{"formula": "Y-doped polar orthorhombic ZrO2 (Pca2₁) with Y on 6.25% of cation sites and charge-compensating vacancies on 1.56% of O sites", "case": "(111) film, εxx = εyy = +2%, single SQS cell (Zr30Y2O63), lowest unconstrained switching pathway found, 32 f.u. switched", "xc": "r2SCAN", "remark": "not checked against measurements", "switching barrier [meV per formula unit]": 9.6}
{"formula": "polar o-ZrO2 co-doped with cation-site Nb (3.12%) and anion-site N (1.56%)", "case": "zero external stress, single Zr31NbO63N SQS cell, concerted ferroelectric switching by O migration across the cation layers via Pbcm", "xc": "r2SCAN", "remark": "not checked against measurements", "switching barrier [meV per formula unit]": 140.0, "energy of the reversed state relative to the start, with the dopants left in place [meV per formula unit]": 5.2, "spontaneous polarization (half the charge switched along c) [μC/cm²]": 67.6}
{"formula": "polar orthorhombic (Pca21) HfO2 with Ba on 3.12% of the cation sites and compensating vacancies on 1.56% of the O sites", "case": "(001) film at -1% biaxial strain, one quasi-random Hf31BaO63 cell, uniform polarization reversal with oxygen crossing the cation planes, through Pbcm", "xc": "LDA", "remark": "not checked against measurements", "switching barrier [meV per formula unit]": 148.8, "energy of the reversed state relative to the start, with the dopants left in place [meV per formula unit]": -0.2, "spontaneous polarization (half the charge switched along c) [μC/cm²]": 64.0}
{"formula": "polar orthorhombic (Pca21) HfO2 with La on 3.12% of the cation sites and Nb on 3.12% of the cation sites", "case": "zero stress, single Hf30LaNbO64 SQS cell, homogeneous polarization switching with polar and spacer layers interchanged", "xc": "HSE06 on r2SCAN+rVV10 geometries", "remark": "not checked against measurements; may be too low, as this method's own top may lie elsewhere; another path to the same state is lower", "switching barrier [meV per formula unit]": 36.8}
{"formula": "polar orthorhombic (Pca21) Hf0.5Zr0.5O2", "case": "(001) film at -3% biaxial strain, one quasi-random Hf16Zr16O64 cell, uniform polarization reversal through the tetragonal structure", "xc": "PBEsol", "remark": "not checked against measurements", "switching barrier [meV per formula unit]": 62.3, "spontaneous polarization (half the charge switched along c) [μC/cm²]": 63.9}
{"formula": "polar orthorhombic (Pca21) ZrO2 with Gd on 3.12% of the cation sites and F on 1.56% of the anion sites", "case": "stress-free, one quasi-random Zr31GdO63F cell, uniform polarization reversal with oxygen crossing the cation planes, through Pbcm", "xc": "HSE06 on r2SCAN+rVV10 geometries", "remark": "not checked against measurements", "switching barrier [meV per formula unit]": 160.2}
{"formula": "Lu-doped polar orthorhombic ZrO2 (Pca2₁) with Lu on 6.25% of cation sites and charge-compensating vacancies on 1.56% of O sites", "case": "zero stress, one Zr30Lu2O63 SQS supercell, best unconstrained minimum-energy path found for switching 32 f.u.", "xc": "r2SCAN+rVV10", "remark": "not checked against measurements", "switching barrier [meV per formula unit]": 27.0}
{"formula": "polar orthorhombic (Pca21) Hf0.5Zr0.5O2 with Si on 6.25% of the cation sites", "case": "(111) film at -2% biaxial strain, one quasi-random Hf15Zr15Si2O64 cell, uniform polarization reversal with the polar and spacer layers swapping roles", "xc": "r2SCAN+rVV10", "remark": "not checked against measurements; the path passes a structure below both polar states", "switching barrier [meV per formula unit]": 11.7}
{"formula": "Sc-doped polar orthorhombic ZrO2 (Pca2₁) with Sc on 6.25% of cation sites and charge-compensating vacancies on 1.56% of O sites", "case": "(001) film, +3% biaxial strain, Zr30Sc2O63 SQS cell, homogeneous polarization switching via Pbcm with O crossing the cation planes", "xc": "LDA", "remark": "not checked against measurements", "switching barrier [meV per formula unit]": 127.8, "energy of the reversed state relative to the start, with the dopants left in place [meV per formula unit]": 1.9, "spontaneous polarization (half the charge switched along c) [μC/cm²]": 68.6}
{"formula": "wurtzite Ga0.75Sc0.25N with Lu on 12.5% of the cation sites", "case": "stress-free, one quasi-random Ga30Sc12Lu6N48 cell, lowest unconstrained path found for polarization reversal in 48 formula units", "xc": "r2SCAN+rVV10", "remark": "not checked against measurements", "switching barrier [meV per formula unit]": 72.8}
{"formula": "ZrO2:Ge (Pca2₁, Ge on 6.25% of cation sites)", "case": "(111) film, 0% biaxial strain, Zr30Ge2O64 SQS cell, homogeneous polarization switching via Pbcm with O crossing the cation planes", "xc": "r2SCAN", "remark": "not checked against measurements", "switching barrier [meV per formula unit]": 168.2, "energy of the reversed state relative to the start, with the dopants left in place [meV per formula unit]": 0.2, "spontaneous polarization (half the charge switched along c) [μC/cm²]": 79.1}
{"formula": "wurtzite Al0.67Sc0.33N with La on 8.33% of the cation sites", "case": "(0001) film at 0% biaxial strain, one quasi-random Al28Sc16La4N48 cell, lowest unconstrained path found for polarization reversal in 48 formula units", "xc": "r2SCAN", "remark": "not checked against measurements", "switching barrier [meV per formula unit]": 57.0}
{"formula": "w-Al0.67Sc0.33N:Lu with Lu at 4.17% of cation sites", "case": "zero stress, one Al30Sc16Lu2N48 SQS supercell, best unconstrained minimum-energy path found for switching 48 f.u.", "xc": "r2SCAN+rVV10", "remark": "not checked against measurements", "switching barrier [meV per formula unit]": 62.3}
{"formula": "Ca-Ta co-doped wurtzite AlN with 8.33% Ca and 4.17% Ta on the cation sites", "case": "zero stress, one Al42Ca4Ta2N48 SQS supercell, best unconstrained minimum-energy path found for switching 48 f.u.", "xc": "LDA", "remark": "not checked against measurements", "switching barrier [meV per formula unit]": 70.3}
{"formula": "w-GaN:Sc with Sc at 8.33% of cation sites", "case": "ε = 0% (biaxial), (0001) film, Ga44Sc4N48 SQS supercell, collective wurtzite-to-wurtzite inversion via the layered-hexagonal geometry", "xc": "r2SCAN", "remark": "not checked against measurements", "switching barrier [meV per formula unit]": 507.8, "energy of the reversed state relative to the start, with the dopants left in place [meV per formula unit]": 0.0}
{"formula": "polar orthorhombic (Pca21) Hf0.5Zr0.5O2 with Ge on 6.25% of the cation sites", "case": "stress-free, one quasi-random Hf15Zr15Ge2O64 cell, uniform polarization reversal through the tetragonal structure", "xc": "LDA", "remark": "not checked against measurements", "switching barrier [meV per formula unit]": 32.1, "energy of the reversed state relative to the start, with the dopants left in place [meV per formula unit]": 9.2, "spontaneous polarization (half the charge switched along c) [μC/cm²]": 49.1}